First-principles data

Formula & Space group & Case & Method & Remark & Result \\
\hline
(010)-oriented Sn$_2$Ge$_3$Te$_5$ surface & Cm, #8 & film thickness 8.5 Å & GGA-PBEsol & - & ionization potential 4.54 eV \\
HP-clinoenstatite MgSiO$_3$ & - & silicon-site boron ($\mathrm{B_{Si}}$), 1 of 8 replaced & SOGGA & - & net spin moment of the cell 1 μB; largest spin moment on one atom 0.574 μB \\
hafnium aluminum boride Hf$_2$AlB$_6$ & P6/mmm, #191 & (10-10) facet, film thickness 4.6 Å & optB88-vdW & - & work function 4.62 eV \\
intermetallic Y$_5$Ru$_4$Ga & P4/mmm, #123 & - & HSE & doubtful: it includes the strain energy of another functional's geometry & energy of formation -0.50 eV per atom \\